Relaxed structures from a DFT study of these cases, among others:
- a bilayer of HfSSe (Se-Hf-S from the bottom) on GaSe in AbbA BcA stacking; sites lettered from the bottom, anions in capitals, strained to a common lattice
- a bilayer of HfSSe (Se-Hf-S from the bottom) on GaSe in AbbA CaB stacking; sites lettered from the bottom, anions in capitals, strained to a common lattice
- a bilayer of HfSSe (Se-Hf-S from the bottom) on GaSe midway between AbbA BcA and AbbA CaB stacking; sites lettered from the bottom, anions in capitals, strained to a common lattice
- a bilayer of HfSSe (Se-Hf-S from the bottom) on GaSe in AbbA AbC stacking; sites lettered from the bottom, anions in capitals, strained to a common lattice
- a bilayer of HfSSe (Se-Hf-S from the bottom) on GaSe sliding from AbbA BcA to AbbA CaB stacking; sites lettered from the bottom, anions in capitals, strained to a common lattice
- a bilayer of HfSSe (Se-Hf-S from the bottom) on GaSe with its upper layer shifted 1/6 of the cell's long diagonal from AbbA AbC stacking; sites lettered from the bottom, anions in capitals, strained to a common lattice
- a bilayer of HfSSe (Se-Hf-S from the bottom) on GaSe with its upper layer shifted 5/12 of the cell's long diagonal from AbbA AbC stacking; sites lettered from the bottom, anions in capitals, strained to a common lattice
- a bilayer of HfSSe (Se-Hf-S from the bottom) on GaSe with its upper layer shifted 7/12 of the cell's long diagonal from AbbA AbC stacking; sites lettered from the bottom, anions in capitals, strained to a common lattice

They can include metastable forms, forms that only their symmetry keeps from distorting, and reference structures, such as a clean host or a free molecule. Many lattices were held, and may come from another functional.

A free-standing sheet (1 Hf, 1 S and 1 Se atoms), relaxed in r2SCAN+rVV10 with the lattice free:
3
Lattice="3.1928 -1.8434 0 3.1928 1.8434 0 0 0 17" pbc="T T F"
S 0 0 7.003
Hf 2.129 0 8.39
Se 4.257 0 9.997

A free-standing sheet (1 Hf, 1 S and 1 Se atoms), relaxed in r2SCAN+rVV10:
3
Lattice="3.1705 -1.8434 0 3.1705 1.8434 0 0 0 17" pbc="T T F"
S 6.337 0 6.997
Hf 2.114 0 8.39
Se 4.231 0 10.003

A free-standing sheet (1 Hf, 1 S and 1 Se atoms), relaxed in r2SCAN+rVV10:
3
Lattice="3.2212 -1.8598 0 3.2212 1.8598 0 0 0 17" pbc="T T F"
S 0 0 7.018
Hf 2.147 0 8.389
Se 4.295 0 9.983

A free-standing sheet (2 Ga, 1 Hf, 1 S and 3 Se atoms), relaxed in r2SCAN+rVV10:
7
Lattice="3.2212 -1.8598 0 3.2212 1.8598 0 0 0 25" pbc="T T F"
Se 0 0 6.711
Ga 2.147 0 7.888
Ga 2.147 0 10.319
Se 0 0 11.498
Se 0 0 15.338
Hf 2.147 0 16.931
S 4.295 0 18.303

A free-standing sheet (2 Ga, 1 Hf, 1 S and 3 Se atoms), relaxed in r2SCAN+rVV10 with the layers' lateral shift held:
7
Lattice="3.2212 -1.8598 0 3.2212 1.8598 0 0 0 25" pbc="T T F"
Se 0.012 0 6.838
Ga 2.159 0 8.015
Ga 2.138 0 10.447
Se 6.428 0 11.624
Se 1.077 0 15.195
Hf 3.218 0 16.788
S 5.368 0 18.16

A free-standing sheet (2 Ga, 1 Hf, 1 S and 3 Se atoms), relaxed in r2SCAN+rVV10:
7
Lattice="3.2212 -1.8598 0 3.2212 1.8598 0 0 0 25" pbc="T T F"
Se 0 0 7.022
Ga 2.147 0 8.199
Ga 2.147 0 10.63
Se 0 0 11.808
Se 2.147 0 15.036
Hf 4.295 0 16.63
S 0 0 18.002

A free-standing sheet (2 Ga, 1 Hf, 1 S and 3 Se atoms), relaxed in r2SCAN+rVV10 with the layers' lateral shift held:
7
Lattice="3.2212 -1.8598 0 3.2212 1.8598 0 0 0 25" pbc="T T F"
Se 6.435 0 6.986
Ga 2.141 0 8.163
Ga 2.154 0 10.594
Se 0.007 0 11.772
Se 2.682 0 15.061
Hf 4.833 0 16.656
S 0.538 0 18.027

A free-standing sheet (2 Ga, 1 Hf, 1 S and 3 Se atoms), relaxed in r2SCAN+rVV10 with the layers' lateral shift held:
7
Lattice="3.2212 -1.8598 0 3.2212 1.8598 0 0 0 25" pbc="T T F"
Se 6.44 0 6.955
Ga 2.145 0 8.132
Ga 2.151 0 10.564
Se 0.002 0 11.741
Se 3.221 0 15.095
Hf 5.369 0 16.689
S 1.074 0 18.06

A free-standing sheet (2 Ga, 1 Hf, 1 S and 3 Se atoms), relaxed in r2SCAN+rVV10 with the layers' lateral shift held:
7
Lattice="3.2212 -1.8598 0 3.2212 1.8598 0 0 0 25" pbc="T T F"
Se 0.002 0 6.97
Ga 2.149 0 8.148
Ga 2.147 0 10.579
Se 6.439 0 11.756
Se 3.759 0 15.082
Hf 5.905 0 16.677
S 1.61 0 18.047

A free-standing sheet (2 Ga, 1 Hf, 1 S and 3 Se atoms), relaxed in r2SCAN+rVV10:
7
Lattice="3.2212 -1.8598 0 3.2212 1.8598 0 0 0 25" pbc="T T F"
Se 0 0 6.998
Ga 2.147 0 8.175
Ga 2.147 0 10.606
Se 0 0 11.783
Se 4.295 0 15.069
Hf 0 0 16.664
S 2.147 0 18.034

A free-standing sheet (2 Ga, 1 Hf, 1 S and 3 Se atoms), relaxed in r2SCAN+rVV10 with the layers' lateral shift held:
7
Lattice="3.2212 -1.8598 0 3.2212 1.8598 0 0 0 25" pbc="T T F"
Se 6.433 0 6.831
Ga 2.138 0 8.008
Ga 2.154 0 10.439
Se 0.012 0 11.617
Se 5.366 0 15.205
Hf 1.076 0 16.798
S 3.222 0 18.17

A free-standing sheet (1 Hf, 1 S and 1 Se atoms), relaxed in rev-vdW-DF2 with the lattice free:
3
Lattice="3.1824 -1.8374 0 3.1824 1.8374 0 0 0 17" pbc="T T F"
S 0 0 6.986
Hf 2.122 0 8.385
Se 4.243 0 10.018

A free-standing sheet (1 Hf, 1 S and 1 Se atoms), relaxed in rev-vdW-DF2:
3
Lattice="3.1602 -1.8374 0 3.1602 1.8374 0 0 0 17" pbc="T T F"
S 6.317 0 6.978
Hf 2.107 0 8.384
Se 4.217 0 10.022

A free-standing sheet (1 Hf, 1 S and 1 Se atoms), relaxed in rev-vdW-DF2:
3
Lattice="3.2047 -1.8374 0 3.2047 1.8374 0 0 0 17" pbc="T T F"
S 0.004 0 6.99
Hf 2.136 0 8.383
Se 4.27 0 10.01

A free-standing sheet (1 Hf, 1 S and 1 Se atoms), relaxed in rev-vdW-DF2:
3
Lattice="3.2282 -1.8638 0 3.2282 1.8638 0 0 0 17" pbc="T T F"
S 0 0 7.008
Hf 2.152 0 8.382
Se 4.304 0 9.993

A free-standing sheet (2 Ga, 1 Hf, 1 S and 3 Se atoms), relaxed in rev-vdW-DF2:
7
Lattice="3.2282 -1.8638 0 3.2282 1.8638 0 0 0 26" pbc="T T F"
Se 0 0 7.204
Ga 2.152 0 8.411
Ga 2.152 0 10.859
Se 0 0 12.069
Se 0 0 15.812
Hf 2.152 0 17.422
S 4.304 0 18.796

A free-standing sheet (2 Ga, 1 Hf, 1 S and 3 Se atoms), relaxed in rev-vdW-DF2 with the layers' lateral shift held:
7
Lattice="3.2282 -1.8638 0 3.2282 1.8638 0 0 0 26" pbc="T T F"
Se 0.012 0 7.323
Ga 2.164 0 8.53
Ga 2.143 0 10.979
Se 6.443 0 12.188
Se 1.08 0 15.679
Hf 3.225 0 17.29
S 5.38 0 18.664

A free-standing sheet (2 Ga, 1 Hf, 1 S and 3 Se atoms), relaxed in rev-vdW-DF2:
7
Lattice="3.2282 -1.8638 0 3.2282 1.8638 0 0 0 26" pbc="T T F"
Se 0 0 7.512
Ga 2.152 0 8.719
Ga 2.152 0 11.168
Se 0 0 12.377
Se 2.152 0 15.513
Hf 4.304 0 17.125
S 0 0 18.499

A free-standing sheet (2 Ga, 1 Hf, 1 S and 3 Se atoms), relaxed in rev-vdW-DF2 with the layers' lateral shift held:
7
Lattice="3.2282 -1.8638 0 3.2282 1.8638 0 0 0 26" pbc="T T F"
Se 6.449 0 7.471
Ga 2.145 0 8.678
Ga 2.159 0 11.127
Se 0.008 0 12.336
Se 2.688 0 15.545
Hf 4.844 0 17.157
S 0.538 0 18.531

A free-standing sheet (2 Ga, 1 Hf, 1 S and 3 Se atoms), relaxed in rev-vdW-DF2 with the layers' lateral shift held:
7
Lattice="3.2282 -1.8638 0 3.2282 1.8638 0 0 0 26" pbc="T T F"
Se 6.453 0 7.445
Ga 2.149 0 8.652
Ga 2.156 0 11.101
Se 0.003 0 12.31
Se 3.228 0 15.572
Hf 5.381 0 17.184
S 1.076 0 18.558

A free-standing sheet (2 Ga, 1 Hf, 1 S and 3 Se atoms), relaxed in rev-vdW-DF2 with the layers' lateral shift held:
7
Lattice="3.2282 -1.8638 0 3.2282 1.8638 0 0 0 26" pbc="T T F"
Se 0.002 0 7.455
Ga 2.154 0 8.662
Ga 2.151 0 11.111
Se 6.453 0 12.32
Se 3.767 0 15.566
Hf 5.918 0 17.179
S 1.614 0 18.552

A free-standing sheet (2 Ga, 1 Hf, 1 S and 3 Se atoms), relaxed in rev-vdW-DF2:
7
Lattice="3.2282 -1.8638 0 3.2282 1.8638 0 0 0 26" pbc="T T F"
Se 0 0 7.482
Ga 2.152 0 8.689
Ga 2.152 0 11.138
Se 0 0 12.347
Se 4.304 0 15.553
Hf 0 0 17.166
S 2.152 0 18.539

A free-standing sheet (2 Ga, 1 Hf, 1 S and 3 Se atoms), relaxed in rev-vdW-DF2 with the layers' lateral shift held:
7
Lattice="3.2282 -1.8638 0 3.2282 1.8638 0 0 0 26" pbc="T T F"
Se 6.447 0 7.318
Ga 2.143 0 8.525
Ga 2.159 0 10.974
Se 0.012 0 12.183
Se 5.377 0 15.685
Hf 1.079 0 17.297
S 3.229 0 18.67

A free-standing sheet (1 Hf, 1 S and 1 Se atoms), relaxed in optB86b-vdW with the lattice free:
3
Lattice="3.1779 -1.8347 0 3.1779 1.8347 0 0 0 17" pbc="T T F"
S 0 0 6.984
Hf 2.119 0 8.386
Se 4.237 0 10.02

A free-standing sheet (1 Hf, 1 S and 1 Se atoms), relaxed in optB86b-vdW:
3
Lattice="3.1556 -1.8347 0 3.1556 1.8347 0 0 0 17" pbc="T T F"
S 6.307 0 6.976
Hf 2.104 0 8.384
Se 4.211 0 10.024

A free-standing sheet (1 Hf, 1 S and 1 Se atoms), relaxed in optB86b-vdW:
3
Lattice="3.2001 -1.8347 0 3.2001 1.8347 0 0 0 17" pbc="T T F"
S 0.004 0 6.988
Hf 2.133 0 8.384
Se 4.264 0 10.013

A free-standing sheet (1 Hf, 1 S and 1 Se atoms), relaxed in optB86b-vdW:
3
Lattice="3.222 -1.8602 0 3.222 1.8602 0 0 0 17" pbc="T T F"
S 0 0 7.005
Hf 2.148 0 8.383
Se 4.296 0 9.996

A free-standing sheet (2 Ga, 1 Hf, 1 S and 3 Se atoms), relaxed in optB86b-vdW:
7
Lattice="3.222 -1.8602 0 3.222 1.8602 0 0 0 26" pbc="T T F"
Se 0 0 7.202
Ga 2.148 0 8.411
Ga 2.148 0 10.855
Se 0 0 12.067
Se 0 0 15.807
Hf 2.148 0 17.42
S 4.296 0 18.798

A free-standing sheet (2 Ga, 1 Hf, 1 S and 3 Se atoms), relaxed in optB86b-vdW with the layers' lateral shift held:
7
Lattice="3.222 -1.8602 0 3.222 1.8602 0 0 0 26" pbc="T T F"
Se 0.013 0 7.322
Ga 2.161 0 8.531
Ga 2.138 0 10.975
Se 6.429 0 12.186
Se 1.078 0 15.673
Hf 3.219 0 17.287
S 5.369 0 18.664

A free-standing sheet (2 Ga, 1 Hf, 1 S and 3 Se atoms), relaxed in optB86b-vdW:
7
Lattice="3.222 -1.8602 0 3.222 1.8602 0 0 0 26" pbc="T T F"
Se 0 0 7.509
Ga 2.148 0 8.718
Ga 2.148 0 11.162
Se 0 0 12.373
Se 2.148 0 15.51
Hf 4.296 0 17.125
S 0 0 18.502

A free-standing sheet (2 Ga, 1 Hf, 1 S and 3 Se atoms), relaxed in optB86b-vdW with the layers' lateral shift held:
7
Lattice="3.222 -1.8602 0 3.222 1.8602 0 0 0 26" pbc="T T F"
Se 6.437 0 7.467
Ga 2.141 0 8.677
Ga 2.155 0 11.121
Se 0.008 0 12.332
Se 2.683 0 15.542
Hf 4.834 0 17.156
S 0.537 0 18.534

A free-standing sheet (2 Ga, 1 Hf, 1 S and 3 Se atoms), relaxed in optB86b-vdW with the layers' lateral shift held:
7
Lattice="3.222 -1.8602 0 3.222 1.8602 0 0 0 26" pbc="T T F"
Se 6.44 0 7.441
Ga 2.144 0 8.651
Ga 2.152 0 11.095
Se 0.003 0 12.306
Se 3.222 0 15.569
Hf 5.37 0 17.184
S 1.074 0 18.561

A free-standing sheet (2 Ga, 1 Hf, 1 S and 3 Se atoms), relaxed in optB86b-vdW with the layers' lateral shift held:
7
Lattice="3.222 -1.8602 0 3.222 1.8602 0 0 0 26" pbc="T T F"
Se 0.003 0 7.452
Ga 2.15 0 8.661
Ga 2.147 0 11.105
Se 6.44 0 12.316
Se 3.76 0 15.563
Hf 5.906 0 17.178
S 1.611 0 18.555

A free-standing sheet (2 Ga, 1 Hf, 1 S and 3 Se atoms), relaxed in optB86b-vdW:
7
Lattice="3.222 -1.8602 0 3.222 1.8602 0 0 0 26" pbc="T T F"
Se 0 0 7.477
Ga 2.148 0 8.687
Ga 2.148 0 11.131
Se 0 0 12.342
Se 4.296 0 15.551
Hf 0 0 17.167
S 2.148 0 18.543

A free-standing sheet (2 Ga, 1 Hf, 1 S and 3 Se atoms), relaxed in optB86b-vdW with the layers' lateral shift held:
7
Lattice="3.222 -1.8602 0 3.222 1.8602 0 0 0 26" pbc="T T F"
Se 6.434 0 7.316
Ga 2.138 0 8.525
Ga 2.156 0 10.969
Se 0.012 0 12.181
Se 5.367 0 15.681
Hf 1.077 0 17.294
S 3.223 0 18.672

A free-standing sheet (1 Hf, 1 S and 1 Se atoms), relaxed in LDA with the lattice free:
3
Lattice="3.1337 -1.8092 0 3.1337 1.8092 0 0 0 17" pbc="T T F"
S 0 0 6.999
Hf 2.089 0 8.386
Se 4.178 0 10.005

A free-standing sheet (1 Hf, 1 S and 1 Se atoms), relaxed in LDA:
3
Lattice="3.1117 -1.8092 0 3.1117 1.8092 0 0 0 17" pbc="T T F"
S 6.22 0 6.991
Hf 2.075 0 8.385
Se 4.152 0 10.009

A free-standing sheet (1 Hf, 1 S and 1 Se atoms), relaxed in LDA:
3
Lattice="3.1556 -1.8092 0 3.1556 1.8092 0 0 0 17" pbc="T T F"
S 0.004 0 7.003
Hf 2.103 0 8.385
Se 4.204 0 9.997

A free-standing sheet (1 Hf, 1 S and 1 Se atoms), relaxed in LDA:
3
Lattice="3.1725 -1.8317 0 3.1725 1.8317 0 0 0 17" pbc="T T F"
S 0 0 7.019
Hf 2.115 0 8.384
Se 4.23 0 9.982

A free-standing sheet (2 Ga, 1 Hf, 1 S and 3 Se atoms), relaxed in LDA:
7
Lattice="3.1725 -1.8317 0 3.1725 1.8317 0 0 0 25" pbc="T T F"
Se 0 0 6.793
Ga 2.115 0 7.98
Ga 2.115 0 10.383
Se 0 0 11.573
Se 0 0 15.231
Hf 2.115 0 16.829
S 4.23 0 18.195

A free-standing sheet (2 Ga, 1 Hf, 1 S and 3 Se atoms), relaxed in LDA with the layers' lateral shift held:
7
Lattice="3.1725 -1.8317 0 3.1725 1.8317 0 0 0 25" pbc="T T F"
Se 0.011 0 6.918
Ga 2.126 0 8.106
Ga 2.106 0 10.508
Se 6.333 0 11.699
Se 1.06 0 15.088
Hf 3.17 0 16.687
S 5.288 0 18.053

A free-standing sheet (2 Ga, 1 Hf, 1 S and 3 Se atoms), relaxed in LDA:
7
Lattice="3.1725 -1.8317 0 3.1725 1.8317 0 0 0 25" pbc="T T F"
Se 0 0 7.123
Ga 2.115 0 8.31
Ga 2.115 0 10.713
Se 0 0 11.904
Se 2.115 0 14.898
Hf 4.23 0 16.5
S 0 0 17.865

A free-standing sheet (2 Ga, 1 Hf, 1 S and 3 Se atoms), relaxed in LDA with the layers' lateral shift held:
7
Lattice="3.1725 -1.8317 0 3.1725 1.8317 0 0 0 25" pbc="T T F"
Se 6.336 0 7.083
Ga 2.106 0 8.27
Ga 2.123 0 10.673
Se 0.009 0 11.863
Se 2.642 0 14.929
Hf 4.76 0 16.531
S 0.529 0 17.896

A free-standing sheet (2 Ga, 1 Hf, 1 S and 3 Se atoms), relaxed in LDA with the layers' lateral shift held:
7
Lattice="3.1725 -1.8317 0 3.1725 1.8317 0 0 0 25" pbc="T T F"
Se 6.34 0 7.045
Ga 2.11 0 8.232
Ga 2.12 0 10.635
Se 0.005 0 11.826
Se 3.172 0 14.972
Hf 5.288 0 16.574
S 1.057 0 17.939

A free-standing sheet (2 Ga, 1 Hf, 1 S and 3 Se atoms), relaxed in LDA with the layers' lateral shift held:
7
Lattice="3.1725 -1.8317 0 3.1725 1.8317 0 0 0 25" pbc="T T F"
Se 0.001 0 7.056
Ga 2.116 0 8.244
Ga 2.115 0 10.647
Se 6.343 0 11.837
Se 3.702 0 14.964
Hf 5.816 0 16.567
S 1.586 0 17.931

A free-standing sheet (2 Ga, 1 Hf, 1 S and 3 Se atoms), relaxed in LDA:
7
Lattice="3.1725 -1.8317 0 3.1725 1.8317 0 0 0 25" pbc="T T F"
Se 0 0 7.086
Ga 2.115 0 8.273
Ga 2.115 0 10.675
Se 0 0 11.865
Se 4.23 0 14.947
Hf 0 0 16.55
S 2.115 0 17.914

A free-standing sheet (2 Ga, 1 Hf, 1 S and 3 Se atoms), relaxed in LDA with the layers' lateral shift held:
7
Lattice="3.1725 -1.8317 0 3.1725 1.8317 0 0 0 25" pbc="T T F"
Se 6.338 0 6.909
Ga 2.108 0 8.096
Ga 2.12 0 10.499
Se 0.009 0 11.689
Se 5.286 0 15.101
Hf 1.059 0 16.7
S 3.173 0 18.066

A free-standing sheet (2 Ga, 1 Hf, 1 S and 3 Se atoms), relaxed in r2SCAN+rVV10 with the layers' lateral shift held:
7
Lattice="3.2212 -1.8598 0 3.2212 1.8598 0 0 0 25" pbc="T T F"
Se 3.219 1.848 6.907
Ga 2.145 -0.011 8.084
Ga 2.15 0.009 10.515
Se 3.223 -1.846 11.693
Se 3.221 0.462 15.142
Hf 5.369 0.467 16.736
S 1.074 0.466 18.107
